Calculated properties

VNiAs (P-62m) was studied in r2SCAN, where its formation energy from the elements equals -0.49 eV per atom.
Within r2SCAN, LaTiTeO₆ (P312) is found to have a formation energy from the elements of -2.55 eV per atom.
Within r²SCAN+rVV10, Al₂SiTe₆ (C2/c) is found to have a formation energy from the elements of -0.21 eV per atom.
CsRbSb₂O₄ (C2) was studied in r2SCAN, where its formation energy from the elements equals -1.63 eV per atom.
Within r²SCAN+rVV10, Cs₂TmLuS₄ (P-3m1) is found to have a formation energy from the elements of -2.15 eV per atom.
Within r2SCAN, La5Ru19P12 (P-62m) is found to have a formation energy from the elements of -0.89 eV per atom.
Within r2SCAN, BaMgPt2Zn (I-4m2) is found to have a formation energy from the elements of -0.78 eV per atom.
Within r²SCAN+rVV10, K₃CeP₂ (Ibam) is found to have a formation energy from the elements of -0.72 eV per atom.
zinc iodate (P2₁) was studied in r2SCAN, where its formation energy from the elements equals -0.63 eV per atom.
Cs₃Rb₄AgF₈ (C2/m) was studied in r2SCAN, where its formation energy from the elements equals -2.61 eV per atom.
Within r²SCAN+U+rVV10, Pb₂MnInBr₈ (P2/m) is found to have a formation energy from the elements of -0.98 eV per atom.
La3PdPt2 (R-3c) was studied in r2SCAN, where its formation energy from the elements equals -1.08 eV per atom.
Mn₂Si (Immm) was studied in r2SCAN, where its formation energy from the elements equals -0.22 eV per atom.
Within r2SCAN, Mg₄PdSb (C2/c) is found to have a formation energy from the elements of -0.39 eV per atom.
Y₈As₃PTe₄ (R-3m) was studied in r²SCAN+rVV10, where its formation energy from the elements equals -1.79 eV per atom.
ordered YSb₀.₅As₀.₅ (R-3m) was studied in r²SCAN+rVV10, where its formation energy from the elements equals -1.60 eV per atom.
Ni2CuSb (Fm-3m) was studied in r2SCAN, where its formation energy from the elements equals -0.06 eV per atom.
Within r²SCAN+U, Ti₁₇O₂₄N₆ (C2) is found to have a formation energy from the elements of -2.87 eV per atom.
SrCePt₂As₂ (P-3m1) was studied in r2SCAN, where its formation energy from the elements equals -1.30 eV per atom.
Cs₂KIF₈ (I-4m2) was studied in r2SCAN, where its formation energy from the elements equals -2.30 eV per atom.
Within r2SCAN, Nb2FeP (P21/m) is found to have a formation energy from the elements of -0.58 eV per atom.
Within r²SCAN+U, Y₂CrTiO₆ (P2₁/c) is found to have a formation energy from the elements of -3.41 eV per atom.
Within r2SCAN, Co2RuZnN (P4/mmm) is found to have a formation energy from the elements of 0.00 eV per atom.
Within r²SCAN+U, CoMnFeO₄ (P4₁22) is found to have a formation energy from the elements of -1.70 eV per atom.
Na₂TlNpBr₆ (R3) was studied in r²SCAN+rVV10, where its formation energy from the elements equals -1.65 eV per atom.
Within r2SCAN, Mg₆InSn (P-6m2) is found to have a formation energy from the elements of -0.11 eV per atom.
Within r²SCAN+rVV10, AuGaSe2 (Cc) is found to have a formation energy from the elements of -0.41 eV per atom.
AgNiRuF₆ (P-31c) was studied in r²SCAN+U, where its formation energy from the elements equals -1.83 eV per atom.
Within r2SCAN, TlBa2Cu2CmO7 (Pmm2) is found to have a formation energy from the elements of -2.01 eV per atom.
Nb₄GaB (P4/mcc) was studied in r2SCAN, where its formation energy from the elements equals -0.46 eV per atom.
Within r2SCAN, LiTaTe₃O₁₂ (P1) is found to have a formation energy from the elements of -1.54 eV per atom.
Within r²SCAN+rVV10, RbSnAs (P3m1) is found to have a formation energy from the elements of -0.48 eV per atom.